Calculated properties

compound, space group, case, functional, remark, result
nickel antimonide Ni8Sb, I4/mmm, "(001) slab, 7.2 Å thick film", GGA-PBEsol, -, density of states N(E) averaged over approximately EF ± 0.2 eV 1.516 states/eV per atom; spin polarisation in the vicinity of the Fermi level -57.54 %; maximum local spin moment 0.440 Bohr magnetons
Rb2NiBr4Cl2, I4/mmm, "(101) surface, 11.6 Å film", SG4, doubtful: it includes the strain energy of another functional's geometry, E_surf 0.06 J m-2